First-principles data

Task: estimate the RPBE//rev-vdW-DF2 result for NH₂ adsorbed on Ru(0001) in the presence of 1.3 preadsorbed ethylbenzene molecules per nm² (1.59 nm² cell, PhEt: ethylbenzene) (remark: the same calculation in rev-vdW-DF2 missed its lab check on clean surfaces; the clean surface's cell may differ in width).
Answer: change in adsorption energy from the clean surface (positive if weaker) 0.17 eV